{"formula": "Ga(OH)2(H2O)–NHGa(OH)2(H2O) + H2O (aqueous Ga–N cleavage, GaN cluster model)", "case": "microsolvated by 3 additional waters, hydrolysis in pure water", "xc": "r²SCAN-D4/SMD//B3LYP-D4", "remark": "this method missed its lab check; includes the metal's uptake of water; the metal may hold too few waters; forms with a further bridge, which can be much lower, were left out", "Gibbs energy of the reactant complex relative to the separated reactants (25 °C) [kJ/mol]": -17.4, "Gibbs energy of the transition state relative to the separated reactants (Ga-N breaks, 25 °C) [kJ/mol]": 42.3, "Gibbs energy of the product complex relative to the separated reactants (25 °C) [kJ/mol]": -35.6}
{"formula": "low-density a-InGaZnO4 model with ρ = 5.53 g·cm⁻³", "case": "Ga atom (bonded to 4 O; 3.28 Å from the defect) at interstitial H (charge -1; as H on metal; nearest metals Zn at 1.6 Å, Zn at 1.7 Å, In at 2.3 Å, Ga at 3.3 Å and Zn at 3.5 Å)", "xc": "r²SCAN", "remark": "such values missed their lab check; a learned potential made the glass; usually not the lowest form at this charge", "quadrupole coupling C_Q of ⁷¹Ga [MHz]": 13.3, "field-gradient asymmetry η": 0.65}
{"formula": "SiO2 (amorphous, 4.1 surface OH per nm²)", "case": "F atom (bonded to Si of the surface; one of 2 alike) of reacted NF3 (split into FNO (with O from the slab, with no bond to the surface) and 2 × F (on Si)), adsorbed at a surface density of 0.69 × 10¹⁴ per cm²", "xc": "HSE06 ΔSCF on r²SCAN+rVV10 geometries", "remark": "its lab check passed, but had no case like this; one small patch, and a learned potential made the glass; the surface is metastable, as it has a lower form; other products may be lower", "core-level F 1s binding energy (from the vacuum level of the adsorbate-free surface, calibrated to one measured line) [eV]": 692.73}
{"formula": "hydroxylated α-Al2O3(0001), with 15.3 bridging OH per nm²", "case": "surface O atom (bonded to H and Al, and to Sn of the adsorbate; donating 2 H bonds to O; 0.4 Å above the adsorbate-free surface's top heavy atom) beside intact adsorbed SnBr4, coverage 0.73 per nm²", "xc": "PBEsol ΔSCF on r²SCAN+rVV10 geometries", "remark": "its lab check passed, but had no case like this; a bond of the surface opens", "core-level O 1s binding energy (from the vacuum level of the adsorbate-free surface, calibrated to one measured line) [eV]": 536.35, "core-level O 1s binding-energy shift (relative to the substrate's own line) [eV]": 2.01}
{"formula": "antiparallel ZrSe2 homobilayer with the stacking sequence AbC AcB", "case": "-4% in-plane biaxial strain, sites labeled bottom to top, uppercase for anions and lowercase for cations", "xc": "rev-vdW-DF2", "remark": "not checked against measurements; rough, as the gap is nearly or fully closed; sensitive to the choice of valence shells", "interlayer spacing between the facing atomic planes [Å]": 3.053}
{"formula": "multilayer MoSe2 (N = 4) in the AbA–CaC–AbA–BaB stacking arrangement", "case": "stacking written from the bottom layer up, anion sites capitalized", "xc": "r²SCAN+rVV10", "spacing between the facing atomic planes of layers 1 and 2 (from the bottom) [Å]": 3.256, "spacing between the facing atomic planes of layers 2 and 3 (from the bottom) [Å]": 3.248, "spacing between the facing atomic planes of layers 3 and 4 (from the bottom) [Å]": 3.256}
{"formula": "the aqueous cleavage of the Si-O bond of Si(OSi(OH)3)F2-OSi(OH)3 (a cluster model of SiO2) by HF with H3O⁺", "case": "3 further explicit waters, etchant at 1 mol/L, its parts already together, associative path", "xc": "ωB97M-V/SMD//B3LYP-D4", "remark": "this method missed its lab check", "electronic energy of the reactant complex relative to the separated reactants [kJ/mol]": -56.6, "electronic energy of the first transition state relative to the separated reactants (Si-F forms and H transfer) [kJ/mol]": -34.5, "electronic energy of the first intermediate relative to the separated reactants (adduct) [kJ/mol]": -57.1, "electronic energy of the second transition state relative to the separated reactants (H transfer) [kJ/mol]": -36.3, "electronic energy of the second intermediate relative to the separated reactants (adduct) [kJ/mol]": -42.2, "electronic energy of the third transition state relative to the separated reactants (Si-O breaks) [kJ/mol]": -41.0}
{"formula": "the gas-phase ion-pair formation e⁻ + Rh(CO)2(NO) → Rh(CO)(NO)⁻ + CO⁺ + e⁻", "xc": "PBE0-D3(BJ)//ωB97X-D3(BJ)", "remark": "not checked against measurements", "thermochemical threshold energy at 0 K [eV]": 13.99}
{"formula": "gas-phase reaction Ru(MeCp)(dmpd) + NH3 → Ru(MeCp)(NH2) + Hdmpd", "case": "dmpd: 2,4-dimethylpentadienyl", "xc": "ωB97M-V//PBE0-D3(BJ)", "remark": "not checked against measurements", "reaction enthalpy at 298 K [kJ/mol]": 211.1, "Gibbs energy of reaction at 298 K and 1 bar [kJ/mol]": 190, "Gibbs energy of reaction at 500 K and 1 bar [kJ/mol]": 176, "Gibbs energy of reaction at 700 K and 1 bar [kJ/mol]": 163}
{"formula": "P21/c monoclinic ZrO2 with cation-site Al (12.5%) and anion-site F (6.25%)", "case": "zero external stress, random alloy modelled by one Zr28Al4O60F4 SQS", "xc": "HSE06 on r²SCAN+rVV10 geometries", "remark": "not checked against measurements; the polar phase is strongly distorted; a more distorted form of the stress-free polar phase is lower", "highest filled level relative to the polar Pca21 phase's (aligned at the anions) [eV]": 0.05, "lowest empty level relative to the polar Pca21 phase's (aligned at the anions) [eV]": -0.21}
{"formula": "4H-CSi", "case": "nitrogen–vacancy complex (N_C–V_Si), 4H polytype, charge -1, spin 1, on the hexagonal site of C and the quasi-cubic site of Si, about Cs symmetry, nucleus: C with 3 Si at 1.82 to 1.83 Å, 3.31 Å from the atom with the most spin", "xc": "HSE", "isotropic ¹³C hyperfine coupling a [MHz]": 67.1, "axial ¹³C hyperfine coupling b (A∥ = a + 2b) [MHz]": 20.8, "net spin on the atom (in its Voronoi cell) [electrons]": 0.480, "net s spin on the atom (in its PAW sphere) [electrons]": 0.027, "net p spin on the atom (in its PAW sphere) [electrons]": 0.240}
{"formula": "amorphous InGaZnO_x (In/Ga/Zn molar ratio 2/3/1)", "case": "O atom (neighbours Ga at 1.83 Å (which has 4 O), Zn at 1.95 Å (4 O), Zn at 1.98 Å (4 O); 2.85 Å from the defect) at an O vacancy holding one H (charge -1; as H on metal; the missing O was bonded to 1 In, 2 Ga and 1 Zn; nearest metals Zn at 1.5 Å, Ga at 1.8 Å, Ga at 2.1 Å, Zn at 2.6 Å and In at 3.6 Å)", "xc": "LAK on r²SCAN geometries", "remark": "such values missed their lab check; a learned potential made the glass; metals trap two of the electrons, and in HSE06 such forms are almost never as stable as charge +1", "quadrupole coupling C_Q of ¹⁷O [MHz]": 4.86, "field-gradient asymmetry η": 0.24}
{"formula": "gas-phase reaction PMe2(OtBu) → PMe2 + OtBu", "xc": "a collision-limit estimate on r²SCAN-D4//PBE0-D3(BJ)", "remark": "not checked against measurements", "log10 of an upper bound on the high-pressure rate constant in s⁻¹ (200 °C)": -16.4, "log10 of an upper bound on the high-pressure rate constant in s⁻¹ (300 °C)": -10.1, "log10 of an upper bound on the high-pressure rate constant in s⁻¹ (400 °C)": -5.6}
{"formula": "hydroxylated monoclinic HfO2(-111) surface (2.3 terminal OH/nm², 2.3 bridging OH/nm²)", "case": "Cl atom (bonded to Si, and to Hf of the surface) of intact adsorbed SiMe3Cl, adsorbed at a surface density of 0.76 × 10¹⁴ per cm²", "xc": "HSE06 ΔSCF on r²SCAN+rVV10 geometries", "remark": "not checked against measurements; at best metastable, as a reacted form is lower", "core-level Cl 2p3/2 binding-energy shift (relative to Cl bonded to Si in gaseous SiMe3Cl) [eV]": -0.04}
{"formula": "clean tungsten (110) surface", "case": "reaction Hf(MeCp)2Me2 → Hf(MeCp)2Me* + Me* (Hf(MeCp)2Me2 = dimethylbis(methylcyclopentadienyl)hafnium), slab cell with a surface area of 1.13 nm²", "xc": "r²SCAN+rVV10", "remark": "not checked against measurements", "reaction energy (from the separated reactants to the adsorbed products, with the surface annealed) [eV]": -4.78}
{"formula": "gas-phase dissociative ionization e⁻ + SiMe(OH)2 → Si(OH)2 + CH3⁺ + 2 e⁻", "xc": "PBE0-D3(BJ)//ωB97X-D3(BJ)", "remark": "not checked against measurements", "thermochemical threshold energy at 0 K [eV]": 11.85}